Crystal; Symmetry; Method; Remark; Calculated minimum direct band gap [eV]; lab value
Lu6O12W; #148; HSE06 hybrid DFT; -; 4.344; -
Br6IRb; #166; LAK; doubtful: it relaxed to a cell whose proportions differ from the given one's by over 8%; 1.306; -
C2H6I5SeTa; #36; ωB97X; -; 6.389; -
Mg2SiO4 (magnesium orthosilicate); #139; HSE06 hybrid DFT; -; 6.135; Mg2SiO4 (forsterite, Pnma): band gap = 7.8 eV